DFT results

formula	system	functional	remark	thermochemical threshold Eth(0 K) [eV]
dissociative electron capture by gaseous GeBr₂I to give GeBrI + Br⁻	-	PBE0-D3(BJ)//ωB97X-D3(BJ)	not checked against measurements	-1.56
gas-phase DEA pathway of PtO(OH) with PtO⁻ as the ionic fragment and OH as the neutral fragment	-	ωB97M-V//ωB97X-D3(BJ)	not checked against measurements	1.26
dissociative electron attachment to gas-phase WO₂Br₂ yielding WO₂Br⁻ + Br	-	ωB97M-V//ωB97X-D3(BJ)	not checked against measurements	1.19
gas-phase dissociative ionization e⁻ + PhEt → CH2Ph⁺ + CH3 + 2 e⁻	parent molecule: ethylbenzene	PBE0-D3(BJ)//ωB97X-D3(BJ)	-	10.47
the gas-phase dissociative electron attachment e⁻ + AlHFCl → AlHF + Cl⁻	-	r2SCAN-D4//ωB97X-D3(BJ)	not checked against measurements	1.44
dissociative electron capture by gaseous V(O)H to give VH + O⁻	-	PBE0-D3(BJ)//ωB97X-D3(BJ)	not checked against measurements	4.69
the gas-phase ion-pair formation e⁻ + Pd(CO) → Pd⁻ + CO⁺ + e⁻	-	CCSD(T)//ωB97X-D3(BJ)	not checked against measurements	15.33
electron-impact ion-pair formation from gas-phase IrF₃Cl giving IrF₃⁺ and Cl⁻	-	B2GP-PLYP-D3(BJ)//ωB97X-D3(BJ)	not checked against measurements; includes a large, rough spin-orbit shift; a ground state's spin is unsure	10.12
electron-impact ion-pair formation from gas-phase C₂F₅I giving CF₂ICF₂⁺ and F⁻	parent molecule: pentafluoroiodoethane	r2SCAN-D4//ωB97X-D3(BJ)	not checked against measurements	10.21
gas-phase dissociative ionization e⁻ + AlH(OtBu) → Al(OtBu) + H⁺ + 2 e⁻	-	r2SCAN-D4//ωB97X-D3(BJ)	not checked against measurements	15.26
gas-phase DEA process e⁻ + Ga(O₂CH) → Ga + O₂CH⁻	-	B2GP-PLYP-D3(BJ)//ωB97X-D3(BJ)	not checked against measurements	1.34
gas-phase dissociative electron attachment e⁻ + CpH → Cp + H⁻	parent molecule: cyclopentadiene	CCSD(T)//ωB97X-D3(BJ)	not checked against measurements	2.76